Simulation summary

According to transition-state theory on rev-vdW-DF2//r²SCAN+rVV10, the reaction [CHO2]* + HfCl4 → Cl* + [CHO2]HfCl3 at a full inhibitor layer of HCOOH (bound by HCOOH + OH* → CHO2* + H2O; 4.1 per nm²), less one molecule per cell, on amorphous SiO₂ surface with an OH density of 4.1 nm⁻² (supercell area 1.45 nm², p_gas = 10 Pa) (remark: not checked against measurements; an unconfirmed saddle; one patch of a glass that a learned potential made; the slab has a lower form; with estimated vibrations) has a log10(k/s⁻¹) from the adsorbed state at 250 °C of 5.5.
At the transition-state theory on optB88-vdW//r²SCAN+rVV10 level, the reaction Mo(CO)6 → MoC6O6(NH2)* (in which the surface's Si-N bond parts, with what it took from the surface in brackets) on amorphous Si₃N₄ with 4.3 NH₂ and 4.3 NH per 100 Å² of surface (supercell area 1.16 nm², p_gas = 10 Pa) (remark: r2SCAN+rVV10 missed its lab check on sticking probabilities; its edge-sharing tetrahedra may be unusually reactive; one patch of a glass that a learned potential made; the slab has a lower form; with estimated vibrations) shows a log10(k/s⁻¹) from the adsorbed state at 250 °C of -2.0.